We ran rev-vdW-DF2 on a 2-atom Mo cluster on monolayer 1T-PtSe2 (unreacted with the surface) (remark: the same calculation in r2SCAN+rVV10 missed its lab check; rests on an intact structure that is metastable against reacting with the surface) and found that its energy of the heaped or upright form less the flat-lying form is 0.50 eV.
We ran DFT (PBEsol) on 5-atom indium nucleus on α-cristobalite SiO$_2$(101) bearing 4.9 single (non-geminal) silanols per nm² (before reaction with the surface) (remark: the same calculation in r2SCAN+rVV10 missed its lab check; the flat form isn't level) and found that its energy of the heaped or upright form less the flat-lying form is -0.06 eV.
When a 4-atom Ni cluster on θ-TaN(0001), with a full layer of NH in the places of the next N (unreacted with the surface) is calculated with RPBE (remark: the same calculation in r2SCAN+rVV10 missed its lab check; a lower flat form between the capping groups may have been missed; rests on an intact structure that is metastable against reacting with the surface; the flat form may be barely stable, or a saddle; an idealized termination), the energy of the heaped or upright form less the flat-lying form is -1.79 eV.
We ran RPBE on an adsorbed Bi 6-mer on O-modified Ru(0001) (2×2 adlayer, θ = 1/4, hcp threefold sites) (before reaction with the surface) (remark: the same calculation in r2SCAN+rVV10 missed its lab check; a larger cell may hold a lower, longer shape; the flat form isn't level) and found that its energy of the heaped or upright form less the flat-lying form is -0.11 eV.
When a 5-atom Ru cluster on the bare AlN(10$\bar{1}$0) surface (before reaction with the surface) is calculated with DFT (PBEsol) (remark: the same calculation in r2SCAN+rVV10 missed its lab check; a larger cell may hold a lower, longer shape), the energy of the heaped or upright form less the flat-lying form is 0.37 eV.
We ran HSE06+D3(BJ)//r2SCAN+rVV10 on Ag_4 cluster on the clean m-HfO$_2$($\bar{1}$11) surface (before reaction with the surface) (remark: the same calculation in r2SCAN+rVV10 missed its lab check) and found that its energy of the heaped or upright form less the flat-lying form is 0.18 eV.
We ran RPBE on Rh_4 on TiN(111) with the next N plane completely substituted by NH groups (before reaction with the surface) (remark: the same calculation in r2SCAN+rVV10 missed its lab check; rests on an intact structure that is metastable against reacting with the surface; an idealized termination; the flat form isn't level) and found that its energy of the heaped or upright form less the flat-lying form is -2.64 eV.
We ran r2SCAN+rVV10 on W_4 on clean Si(100)-p(2×2) with buckled dimers (before reaction with the surface) (remark: this method missed its lab check; an atom lies within the surface; a much lower form may have been missed; rests on an intact structure that is metastable against reacting with the surface; the flat form isn't level) and found that its energy of the heaped or upright form less the flat-lying form is 1.09 eV.
We ran rev-vdW-DF2 on Au5 cluster adsorbed on clean alpha-Al$_2$O$_3$(0001) (before reaction with the surface) (remark: the same calculation in r2SCAN+rVV10 missed its lab check; the flat form isn't level) and found that its energy of the heaped or upright form less the flat-lying form is 0.14 eV.
When a 4-atom Mn cluster on a single sheet of h-BN (before reaction with the surface) is calculated with DFT (PBEsol) (remark: the same calculation in r2SCAN+rVV10 missed its lab check; the flat form may be barely stable, or a saddle; its magnetic state differs between methods), the energy of the heaped or upright form less the flat-lying form is 0.48 eV.
When a 3-atom Ag cluster on W(110) (unreacted with the surface) is calculated with r2SCAN+rVV10 (remark: this method missed its lab check; the heaped form may be barely stable, or a saddle), the energy of the heaped or upright form less the flat-lying form is 1.44 eV.
We ran r2SCAN+rVV10 on Rh cluster with 6 atoms on Cu(100) (before reaction with the surface) (remark: this method missed its lab check; the program warned about an electronic state) and found that its energy of the heaped or upright form less the flat-lying form is 1.22 eV.